Calculations on gaseous MeCp (name: methylcyclopentadienyl radical) with ωB97M-V//ωB97X-D3(BJ) (remark: not checked against measurements) yield an EA_v of 1.40 eV and a negative-ion vertical detachment energy of 1.82 eV. With rev-vdW-DF2, we obtain for the elementary step SiBr₂* → SiBr* + Br* on the Si-terminated (210) surface of TiSi (cell with b < c < a) (remark: not checked against measurements) a surface reaction energy ΔE, each adsorbate in its own cell of 0.05 eV. With HSE06, we obtain for interstitial H in zinc-blende GaP [F-43m] (charge 0, spin 1/2, about C3v symmetry, nucleus: H with 1 P at 1.50 Å, part of the defect, 4.13 Å from the atom with the most spin) (remark: this charge is never the stable one) an A_iso(¹H) of 408 MHz, a ¹H anisotropic hyperfine constant b (A∥ = a + 2b) of 0.65 MHz, a N↑ − N↓ in the atom's Voronoi cell of 0.201 electrons, a s-orbital spin population in the atom's PAW sphere of 0.104 electrons and a spin-up minus spin-down p occupation in the atom's PAW sphere of -0.001 electrons. With rev-vdW-DF2, we obtain for monoclinic molybdenum dichloride dioxide [Cc] (remark: not checked against measurements; has imaginary modes) a harmonic-approximation Gibbs energy of formation, T = 200 °C, references solid Mo, p(O₂) = 1 bar and p(Cl₂) = 1 bar of -1.267 eV per atom, a harmonic-approximation Gibbs energy of formation, T = 300 °C, references solid Mo, p(O₂) = 1 bar and p(Cl₂) = 1 bar of -1.202 eV per atom and a harmonic-approximation Gibbs energy of formation, T = 400 °C, references solid Mo, p(O₂) = 1 bar and p(Cl₂) = 1 bar of -1.139 eV per atom. Calculations on an O atom (bonded to 2 Ga and 1 Zn; 3.78 Å from the defect) at interstitial H (charge +1; as a hydroxyl; nearest metals In at 2.6 Å, In at 2.7 Å, Ga at 3.0 Å, Ga at 3.1 Å and Zn at 3.1 Å) in amorphous InGaZnO4 of low density (5.24 g/cm³) with r2SCAN (remark: not checked against measurements; a learned potential made the glass; without the cell's charged background, about 0.2 eV higher per unit of positive charge; with the core hole its sign may differ) yield an initial-state chemical shift of the O 1s binding energy from its mean in the defect-free film of 0.03 eV and an initial-state O 1s core-level binding energy shift relative to the same atom in the defect-free structure of 0.03 eV. With PBEsol, we obtain for randomly distributed Pt_Si substitutional defects in orthorhombic platinum silicide [Pnma] (concentration 24% on the silicon sublattice, 12.0 per 100 sites overall) (remark: the perfect host distorts too; the lattice partly rebuilt itself on relaxing; a cell changed shape, which a film might not allow) a closest Si···Si contact of 2.61 Å, a d_min(Si–Pt) of 2.28 Å and a closest Pt···Pt contact of 2.55 Å. Calculations on gaseous PtBr⁻ (singlet, anion of: platinum monobromide) with ωB97X-D3(BJ) yield a ZPVE of 0.015 eV and a harmonic vibrational frequency of 249 cm-1. With B3LYP-D4/C-PCM, we obtain for the second transition state in the aqueous oxidation of the Si-H bond of Si(SiH3)(OH)2-H (a cluster model of silicon) by H2O2 (3 further explicit waters, etchant at 1 mol/L, multistep oxidation; at this point: H-O forms, Si-H breaks, O-O breaks and H transfer) a Si–H(leaving group) distance of 1.595 Å and an imaginary frequency magnitude of 585 cm-1. Calculations on an In atom (with a share of the trapped electrons; neighbours O at 2.09, 2.14, 2.24, 2.31 and 2.59 Å; nearest metal In at 2.82 Å; 3.92 Å from the defect) at interstitial H (charge -1; as a hydroxyl; nearest metals Ga at 2.4 Å, Ga at 2.5 Å, In at 2.6 Å, Ga at 2.7 Å and In at 2.9 Å) in amorphous mixed oxide of indium, gallium and zinc in the atomic proportions 1:4:1 with LAK on r2SCAN geometries (remark: such values missed their lab check, which had only other elements; a learned potential made the glass; metals trap two of the electrons, and in HSE06 such forms are almost never as stable as charge +1; includes a lasting rearrangement of the glass; the sign means little, as η is near 1) yield a C_Q (e²qQ/h) of ¹¹⁵In of 175 MHz and a quadrupole asymmetry parameter η of 0.86. Calculations on the reaction BH* → B* + H* on Rh(111) precovered with 13.9 F per nm² (1.01 nm² cell) with harmonic transition-state theory on r2SCAN+rVV10//rev-vdW-DF2 (remark: the same calculation in rev-vdW-DF2 missed its lab check on clean surfaces' barriers; an adsorbed atom has sunk below the surface; only an estimate, as no saddle converged; the slab's lower magnetic state isn't used) yield a log10 kb (s⁻¹ per site, unit coverages) at 300 °C of 10.5. Calculations on zinc blende ZnO with uncompensated vacancies on 4.17% of the O sites (Zn₄₈O₄₆ periodic cell, no epitaxial constraint, relaxed lattice) with r2SCAN (remark: not checked against measurements) yield an a lattice parameter of 4.525 Å. With HSE06 ΔSCF on r2SCAN geometries, we obtain for the Naᵢ-Zr_Si associate in alpha-quartz silica [P3₂21] (charge +1, atom: Zr with 4 O at 1.92 to 1.98 Å, part of the defect) (remark: such values missed their lab check, which had only other elements) a Zr 3d BE shift referenced to the zirconium-on-silicon defect with charge 0 of 1.15 eV. With r2SCAN-D4//ωB97X-D3(BJ), we obtain for the gas-phase dissociative ionization e⁻ + HfCp(OH) → Hf(OH) + Cp⁺ + 2 e⁻ (remark: not checked against measurements) a thermochemical threshold at 0 K of 12.54 eV. With optB88-vdW on rev-vdW-DF2 geometries, we obtain for an ordered monolayer of the thiol C18H38S (R-SH → RS* + ½ H2, R = octadecyl) on bare TiN(100) (remark: not checked against measurements; a small difference, which magnifies errors) an incremental reaction energy per added molecule (3.20 → 3.74 nm⁻², negative if exothermic) of -2.9 eV and an incremental reaction energy per added molecule (3.74 → 4.48 nm⁻², negative if exothermic) of -4.0 eV. With LDA, we obtain for charge-compensated Ca-doped tetragonal HfO₂ (P42/nmc) with Ca on 3.12% of cation sites and vacancies on 1.56% of O sites (Hf₃₁CaO₆₃ SQS supercell, one configuration, matched to the polar phase's (111) plane at 0% biaxial strain, own lowest-energy orientation) (remark: not checked against measurements; the tetragonal cell is distorted, and is tetragonal only on average) a mean high-frequency relative permittivity of 5.11. With scalar-relativistic ωB97M-V, we obtain for an isolated pair of neutral B and Y atoms (lowest electronic state found, head-on collision, by centre-of-mass energy) (remark: not checked against measurements) an apsis of the collision at 1000 eV of 0.3742 Å and an apsis of the collision at 3000 eV of 0.2273 Å. With B3LYP-D4/C-PCM, we obtain for the nucleophilic cleavage by F⁻ of the Si–N bond in the Si(NH₂)₂F-NH₂ cluster model of Si3N4 in aqueous media (3 added explicit waters, c(etchant) = 1 mol/L, along the associative path) (remark: this method missed its lab check; ωB97M-V's Si-N barriers are far below those from measured etch rates) a rise in G at 25 °C evaluated between the same two points as the ωB97M-V barrier of 90.1 kJ mol⁻¹. With ωB97M-V//r2SCAN+rVV10, we obtain for the reaction O-H* + Hf(MeCp)2Me(OMe) → O-Hf(MeCp)2(OMe)* + CH4 (Hf(MeCp)2Me(OMe) = methoxo(methyl)bis(methylcyclopentadienyl)hafnium) on a-Ta₂O₅ with a surface OH coverage of 4.7 per nm² (lateral cell area: 1.27 nm²) (remark: r2SCAN+rVV10 missed its lab check on barriers; one patch of a glass that a learned potential made; the slab has a lower form) a transition-state energy relative to the separated reactants of -1.41 eV. With scalar-relativistic PBE0, we obtain for an isolated pair of neutral Rh and Hf atoms (lowest electronic state found, head-on collision, by centre-of-mass energy) (remark: not checked against measurements) an apsis of the collision at 300 eV of 0.935 Å, an apsis of the collision at 1000 eV of 0.712 Å and an apsis of the collision at 3000 eV of 0.526 Å. Calculations on the Zr_Hf defect in hafnon (hafnium silicate) with r2SCAN with HSE06 band edges yield a maximum stable charge state, q_max of 0.00 e and a lowest value of q among the stable charge states of -1 e. Calculations on the second intermediate in the cleavage of the Y–O bond of the Y₂O₃ cluster model YCl₂(H₂O)-OY(OH)₂(H₂O) by HF₂⁻ in aqueous solution (3 further explicit waters, etchant at 1 mol/L, a path on which the metal first binds the new group; at this point: with the bond whole and a new group other than water on the metal) with B3LYP-D4/C-PCM yield an Y–O(leaving group) distance of 2.263 Å. With rev-vdW-DF2, we obtain for the reaction HCOOH* → HCO* + OH* on Ru(0001) precovered with 1.3 PhEt per nm² (1.59 nm² cell, PhEt: ethylbenzene) (remark: this method missed its lab check on clean surfaces' barriers; the clean surface's cell may differ in width) a difference in gas-referenced transition-state energy between the covered and clean surfaces (covered − clean) of 0.02 eV. With r2SCAN, we obtain for an isolated [100] wire in vacuum, 1.19 nm in diameter, of orthorhombic nickel monosilicide [Pnma] (wire stoichiometry Ni₂₄Si₂₄, 48 atoms in the 1D unit cell, temperature 300 K, axial current flow) (remark: not checked against measurements) a conductance in the ballistic limit of 4.34 G₀, a conductance per unit cross-section in the ballistic limit of 0.301 ×10¹⁵ S/m², a ballistic conductance per unit area relative to bulk of 0.465 and a conductivity relative to bulk at the same constant relaxation time of 0.192. With ωB97M-V//PBE0-D3(BJ), we obtain for the gas-phase reaction [Al(OiPr)3]2 → 2 Al(OiPr)3 (remark: not checked against measurements) a Δ_dissH(298 K) of 290.8 kJ mol⁻¹, a ΔG (298 K, 1 bar) of 227 kJ mol⁻¹, a ΔG (500 K, 1 bar) of 183 kJ mol⁻¹ and a ΔG (700 K, 1 bar) of 141 kJ mol⁻¹. With r2SCAN ΔSCF on r2SCAN+rVV10 geometries, we obtain for a C atom (bonded to N and 2 C; C-N 1.36 Å, C-C 1.40 to 1.41 Å) of intact adsorbed benzotriazole on hydroxylated monoclinic HfO2(-111), with 2.3 terminal OH and 2.3 bridging OH per nm² (coverage 0.76 per nm²) (remark: not checked against measurements) a core-level C 1s binding-energy shift (relative to C bonded to N and 2 C in gaseous benzotriazole, 1.38, 1.40 and 1.41 Å from its heavy neighbours) of -0.21 eV, an initial-state part of the C 1s shift (relative to C bonded to N and 2 C in gaseous benzotriazole, 1.38, 1.40 and 1.41 Å from its heavy neighbours) of 0.80 eV and a final-state (screening) part of the C 1s shift (relative to C bonded to N and 2 C in gaseous benzotriazole, 1.38, 1.40 and 1.41 Å from its heavy neighbours) of -1.01 eV. Calculations on the gas-phase reaction [ZnH(NEtMe)]2 → 2 ZnH(NEtMe) with a collision-limit estimate on ωB97M-V//PBE0-D3(BJ) (remark: not checked against measurements; unsure, as CCSD(T) disagrees) yield an upper bound on log10(k∞/s⁻¹) at 200 °C of 4.5, an upper bound on log10(k∞/s⁻¹) at 300 °C of 7.2 and an upper bound on log10(k∞/s⁻¹) at 400 °C of 9.0. Calculations on gaseous ScEtCl2 (name: dichloro(ethyl)scandium) with r2SCAN-D4//ωB97X-D3(BJ) (remark: not checked against measurements) yield a vertical IE of 9.07 eV, an adiabatic ionization energy of 8.22 eV, an EA_v of 0.75 eV, an adiabatic electron affinity (rearranged anion) of 1.16 eV and a VDE of the rearranged anion of 1.58 eV. Calculations on polar orthorhombic Hf₀.₅Zr₀.₅O₂ (space group 29) with cation-site Ba at 3.12% and compensating O vacancies on 1.56% of the O sublattice (zero pressure, one Zr₁₆Hf₁₅BaO₆₃ SQS) with LDA (remark: not checked against measurements) yield a bulk modulus (Voigt–Reuss–Hill average) of 213 GPa and a Hill-averaged shear modulus of 107 GPa. Calculations on the gas-phase dissociative ionization e⁻ + InCl3(CO) → InCl2(CO) + Cl⁺ + 2 e⁻ with ωB97M-V//ωB97X-D3(BJ) (remark: not checked against measurements) yield a thermochemical threshold at 0 K of 16.83 eV. Calculations on AbBcA BaCcB-stacked bilayer In₂S₃ (α-In₂Se₃ structure) with the tetrahedral sides facing outward (stacking read from the bottom up, capitals denote anions, electrostatically doped in a symmetric double-gate geometry, carrier temperature 300 K, ions clamped) with rev-vdW-DF2 (remark: not checked against measurements; rough if the carriers fill a light pocket) yield an EF − EV at p = 3×10¹³ cm⁻² of 38 meV, an EF − EV at p = 1×10¹³ cm⁻² of 68 meV, an EF − EV at p = 0.3×10¹³ cm⁻² of 100 meV, a Fermi level relative to the conduction band minimum at an electron density of 0.3×10¹³ cm⁻² of 34 meV, a Fermi level relative to the conduction band minimum at an electron density of 1×10¹³ cm⁻² of 102 meV and a Fermi level relative to the conduction band minimum at an electron density of 3×10¹³ cm⁻² of 282 meV. Calculations on *CH₂CH → *CH₂C + *H on Mo₅Si₃(110) (Si-terminated) with r2SCAN+rVV10//rev-vdW-DF2 (remark: the same calculation in rev-vdW-DF2 missed its lab check; the barrier may be too low, as DFT didn't follow the whole path) yield an ETS − EIS, with the adsorbed reactant as initial state of 0.77 eV. With ωB97M-V//ωB97X-D3(BJ), we obtain for gaseous RuH2F2 (name: difluorodihydridoruthenium) a Ru 4d contribution to the orbital from which the electron is removed in vertical ionisation of 97 % and an rms radius of the hole orbital for vertical ionization of 1.0 Å.